Simulation summary

With SOGGA11, we obtain for Pb_Mg in MgPtPdAu [Pmmm] (1 in 8) a density of states within about 0.4 eV of the Fermi energy of 0.521 states/eV per atom.

With r2SCAN+SOC, we obtain for Ru substituting for Ir in Ca2IrCuN [P4/mmm] (1 in 6) a density of states within about 0.4 eV of the Fermi energy of 0.364 states/eV per atom.

With r2SCAN meta-GGA, we obtain for RuCo4Ni [Amm2] a calculated energy band gap of 0.00 eV.

With HSE06 hybrid DFT, we obtain for Sc₃NiCu₂(010) [Cmmm] (6.7 Å film) a density of states within about 0.2 eV of the Fermi energy of 0.551 states/eV per atom.

With r2SCAN meta-GGA, we obtain for Mg₄Co(001) [C2/c] (15.6 Å film) a net magnetic moment μ of 0.22 Bohr magnetons per atom.

Calculations on LiMoOsAl(110) [F-43m] (10.6 Å film) with MS-PBEl yield a density of states within about 0.2 eV of the Fermi energy of 0.617 states/eV per atom.

Calculations on Co_In (site 1 of 2) in InSb-IV [Cmcm] (1 in 12) with PET-OMat-S (machine-learned potential) yield a substitution energy of 1.02 eV.

Calculations on Co₆Cu(001) [C2/m] (14.7 Å film) with r2SCAN meta-GGA yield a surface energy σ of 2.71 J m⁻².

Calculations on Mn_Ru in Ti₃Ru₂Fe [P4/mmm] (25% Mn) with LDA (VWN) (remark: doubtful: the average over energy may be far from the value at the Fermi level itself, and can even change the other way) yield a density of states within about 0.4 eV of the Fermi energy of 0.511 states/eV per atom.

With r2SCAN+rVV10, we obtain for Ge₇C [Pmm2] a density of states within about 0.4 eV of the Fermi energy of 0.061 states/eV per atom.

Calculations on P_Se in ordered ZrS₁.₅Se₀.₅ [C2/m] (1 in 6) with PET-OMat-S (machine-learned potential) (remark: doubtful: it includes the strain energy of another functional's geometry) yield a substitution energy of 2.02 eV.

Calculations on a neutral Te vacancy (site 2 of 4) in a sheet of WMo3Se4Te4 (72-atom cell) with HSEsol yield a calculated largest Eg near the Fermi energy of 1.485 eV and a calculated energy separation between the highest filled and lowest empty states of 1.485 eV.